crystal; space group; system; method; remark; result
trigonal UCu₂As₂(11-20); P-3m1; t_film = 6.0 Å; DFT-PBEsol; -; "density of electronic states g(E) within roughly 0.2 eV on either side of the Fermi level 1.129 states/eV per atom; spin polarisation near the Fermi level 97.35 %; largest atomic spin magnetic moment 2.102 μB"
CaZrO₃; -; slab cut parallel to the (010) plane, ≈10-Å-thick layer with the outermost Ca substituted by Mg, indices in the ordered crystal's lattice basis; DFT-r2SCAN; -; ionisation energy 5.36 eV
tetragonal HfTa₄N₄; I4/m; -; DFT-PBEsol; -; volume 11.6 Å³/atom
Ca₃Mg₂In₂; -; slab cut parallel to the (001) plane, ≈10-Å-thick layer with the outermost Ca substituted by Sr, indices in the ordered crystal's lattice basis; HSEsol; -; calculated energy band gap 0.00 eV
SnGe2Te6; C2/c; (110) surface, 8.7 Å film; DFT-HSE06; doubtful; work function Φ 5.39 eV
orthorhombic Fe₃Al₂B₂; Cmmm; -; HISS; -; "density of electronic states g(E) within roughly 0.2 eV on either side of the Fermi level 0.209 states/eV per atom; spin polarisation near the Fermi level -35.43 %; largest atomic spin magnetic moment 2.147 μB"
sphalerite (ZnS); -; P_S center, site fraction 1/16; DFT-r2SCAN; -; "cell length a 5.390 angstrom; average of the 4 shortest interatomic distances from the doping site 2.296 angstrom; volume change per atom 0.378 %"
tetragonal Sr₂AuAg₃Al₄; P-4m2; Ag_Al[0] center (site 2 of 3), pure-element reservoirs, 30-atom supercell; DFT-PBEsol; -; formation enthalpy 0.51 eV